DFT results

[r²SCAN] Sc0.75Zr0.25Al3 [Pm-3m], random alloy: ΔE_mix = -4.0 meV per atom, regular-solution coefficient of the mixing energy = -0.085 eV per shared site, ρ = 3.35 g/cm3, excess volume over the linear Vegard interpolation between end members = -0.1 %
[r²SCAN] Ag3As0.5P0.5O4 [P-43n], random alloy (remark: The cell didn't keep the structure that is given, since the atoms of one kind of site moved 0.28 Å together, so its values are those of a distorted form): ΔE_mix = -1.2 meV per atom, regular-solution coefficient of the mixing energy = -0.038 eV per shared site, ρ = 6.50 g/cm3, excess volume over the linear Vegard interpolation between end members = 0.1 %
[r²SCAN] Ga0.633B0.367N [#186], random solid solution (remark: The cell didn't keep the structure that is given, since its atoms lie 0.28 Å (rms) from their sites, so its values are those of a distorted form): ΔE_mix = 233.4 meV per atom, regular-solution coefficient of the mixing energy = 2.010 eV per shared site, ρ = 5.52 g/cm3, excess volume over the linear Vegard interpolation between end members = 3.0 %
[r²SCAN+U] Zn0.75Ni0.25Cr2O4 [#227], random solid solution: ΔE_mix = 0.9 meV per atom, regular-solution coefficient of the mixing energy = 0.033 eV per shared site, spin magnetisation per atom = 0.00 μ_B/atom, ρ = 5.32 g/cm3, excess volume over the linear Vegard interpolation between end members = 0.1 %
[r²SCAN] Ti0.476Hf1.524Cu [I4/mmm], random alloy: ΔE_mix = 17.5 meV per atom, regular-solution coefficient of the mixing energy = 0.145 eV per shared site, ρ = 11.16 g/cm3, excess volume over the linear Vegard interpolation between end members = 0.4 %
[r²SCAN+rVV10] Cd0.938Pb0.062S [P63mc], random alloy: ΔE_mix = 14.7 meV per atom, regular-solution coefficient of the mixing energy = 0.502 eV per shared site, ρ = 4.90 g/cm3, excess volume over the linear Vegard interpolation between end members = 0.1 %
[r²SCAN] Ta1.5V1.5B2 [#127], random solid solution: ΔE_mix = 61.9 meV per atom, regular-solution coefficient of the mixing energy = 0.412 eV per shared site, ρ = 10.89 g/cm3, excess volume over the linear Vegard interpolation between end members = 1.4 %
[r²SCAN] Lu1.8In0.2Si2O7 [C2/m], random alloy: ΔE_mix = 1.4 meV per atom, regular-solution coefficient of the mixing energy = 0.085 eV per shared site, ρ = 6.12 g/cm3, excess volume over the linear Vegard interpolation between end members = 0.0 %
[r²SCAN] Cr2.25Nb0.75B4 [Immm], random alloy: ΔE_mix = 58.2 meV per atom, regular-solution coefficient of the mixing energy = 0.724 eV per shared site, ρ = 6.18 g/cm3, excess volume over the linear Vegard interpolation between end members = 1.1 %
[r²SCAN] SrW0.5Mo0.5O4 [#88], random solid solution: ΔE_mix = 0.1 meV per atom, regular-solution coefficient of the mixing energy = 0.002 eV per shared site, ρ = 5.51 g/cm3, excess volume over the linear Vegard interpolation between end members = 0.0 %
[r²SCAN+U] V0.375Ti0.625O2 [#51], random solid solution (remark: The cell didn't keep the structure that is given, since the atoms of one kind of site moved 0.10 Å together, so its values are those of a distorted form): ΔE_mix = 10.7 meV per atom, regular-solution coefficient of the mixing energy = 0.137 eV per shared site, spin magnetisation per atom = 0.12 μ_B/atom, ρ = 4.38 g/cm3, excess volume over the linear Vegard interpolation between end members = 0.0 %
[r²SCAN] Gd3Bi0.25Sb0.75O3 [#12], random solid solution: ΔE_mix = 0.2 meV per atom, regular-solution coefficient of the mixing energy = 0.009 eV per shared site, spin magnetisation per atom = 0.00 μ_B/atom, ρ = 8.12 g/cm3, excess volume over the linear Vegard interpolation between end members = 0.0 %